Simulation summary

formula	space group	case	theory	remark	result
trigonal BaSrZn<sub>2</sub>O<sub>2</sub>Se<sub>2</sub>	P3m1	point defect Vac<sub>Se</sub>, at (0, 0, 0.7), Wyckoff 1a	r²SCAN with HSE06 band edges	-	zero-phonon line (ZPL) for hole capture at q = 0 1.57 eV; Franck-Condon shift d<sub>FC</sub> for capture of a hole by a center of charge 0 1.18 eV; mean phonon energy ħω for hole capture at q = 0 22 meV; S (Huang–Rhys, lower bound) for h⁺ capture at q = 0 53.1; classical barrier height E<sub>b</sub> for nonradiative h⁺ capture at q = 0 0.03 eV
monoclinic Ba<sub>2</sub>MgGa<sub>2</sub>P<sub>4</sub>	C2/m	point defect Ga<sub>Mg</sub>	r²SCAN with HSE06 band edges	-	(+/0) thermodynamic transition level above the valence band edge 0.90 eV; (+/0) thermodynamic transition level below the conduction band edge 0.01 eV
orthorhombic VRhAs	Pnma	neutral point defect Va<sub>V</sub>, vanadium-rich environment	r2SCAN meta-GGA	-	defect formation energy 1.20 eV
AgCuCdSnSe4	I-4	Cd vacancy, in the growth that favours it most	r²SCAN+rVV10 with HSE06 band edges	further charges may be stable	E<sub>f</sub>(q = +1, E<sub>F</sub> = E<sub>VBM</sub>) 1.68 eV; E<sub>f</sub>(q = 0, E<sub>F</sub> = E<sub>VBM</sub>) 1.48 eV; E<sub>f</sub>(q = -1, E<sub>F</sub> = E<sub>VBM</sub>) 1.60 eV; E<sub>f</sub>(q = -2, E<sub>F</sub> = E<sub>VBM</sub>) 1.82 eV
monoclinic Sr<sub>3</sub>Zn<sub>2</sub>In<sub>4</sub>	C2/m	(100) surface plane, a half-occupied layer of Sr termination above In	r2SCAN meta-GGA	-	vacuum work function 2.62 eV
rhombohedral Lu<sub>3</sub>ScO<sub>6</sub>	R-3	point defect Vac<sub>O</sub>, frac. coords [0.03, 0.21, 0.4], Wyckoff symbol 18f	HSE06 hybrid DFT	-	(2+/+) thermodynamic transition level above the valence band edge 2.97 eV; (2+/+) thermodynamic transition level below the conduction band edge 2.98 eV; (+/0) thermodynamic transition level above the valence band edge 3.98 eV; (+/0) thermodynamic transition level below the conduction band edge 1.97 eV; (0/-) thermodynamic transition level above the valence band edge 5.78 eV; (0/-) thermodynamic transition level below the conduction band edge 0.17 eV
hexagonal NaNbS<sub>2</sub>	P6<sub>3</sub>/mmc	(10-14) surface plane, S termination above S, from the bulk band edges	HSE06 hybrid DFT	-	E<sub>vac</sub> − E<sub>CBM</sub> 2.42 eV
monoclinic C<sub>3</sub>H<sub>5</sub>LiO<sub>4</sub>	P2<sub>1</sub>/c	(10-2) surface plane, a half-occupied layer of H termination above LiO, from the bulk band edges	HSE06 hybrid DFT	-	IP 7.36 eV
gallium nitride	-	point defect Mo<sub>Ga</sub>, at the allowed chemical potentials that minimize its formation energy	r²SCAN with HSE06 band edges	further charges may be stable	midgap formation energy 1.76 eV
tetragonal CuIn<sub>2</sub>PS<sub>2</sub>	I-4m2	(001) surface plane, a half-occupied layer of Cu termination above S, from the bulk band edges	r2SCAN meta-GGA	-	IP 5.07 eV
trigonal ordered Ge<sub>0.75</sub>Si<sub>0.25</sub>O<sub>2</sub>	P3<sub>2</sub>21	(20-21) surface plane, O termination above 3 O, from the bulk band edges	HSE06 hybrid DFT	-	IP 10.48 eV
rhombohedral Sr<sub>3</sub>InRhO<sub>6</sub>	R-3c	point defect N<sub>O</sub>	HSE06 hybrid DFT	-	(0/-) thermodynamic transition level above the valence band edge 1.62 eV; (0/-) thermodynamic transition level below the conduction band edge 1.70 eV